compound & space group & case & method & remark & result \\
\hline
VN & Fm-3m & in shear on (001) along [110], other stresses relaxed & RPBE & the same calculation in r2SCAN missed its lab check; in r2SCAN the structure is unstable, or nearly so, even before it's strained; earlier instabilities weren't tested & theoretical strength in shear τ$_{th}$ (first local maximum of the Cauchy stress) 29.5 GPa \\
cadmium telluride & F$\bar{4}$3m, no. 216 & shear plane (110), shear direction [1$\bar{1}$0], remaining stresses zero & HSE06 on r²SCAN geometries & the same calculation in r2SCAN missed its lab check; a rough estimate, from a coarse k-mesh; in r2SCAN an instability sets in before the peak & theoretical shear strength estimated at the r2SCAN peak-stress strain 3.63 GPa \\
NbN & Fm-3m & under a constant hydrostatic tension of 2 GPa, in shear on (110) along [1-10], other stresses relaxed, stress and strain counted from the hydrostatic state & GGA-PBEsol & not checked against measurements; in r2SCAN the structure is unstable, or nearly so, even before it's strained; earlier instabilities weren't tested & theoretical strength in shear τ$_{th}$ (first local maximum of the Cauchy stress) 26.3 GPa; shear strain (engineering) at peak stress 17.5 % \\
rhodium aluminide & Pm$\bar{3}$m, no. 221 & shear plane (110), shear direction [001], remaining stresses zero & GGA-PBEsol & the same calculation in r2SCAN missed its lab check; in r2SCAN an instability sets in before the peak & theoretical strength in shear τ$_{th}$ (first local maximum of the Cauchy stress) 17.1 GPa \\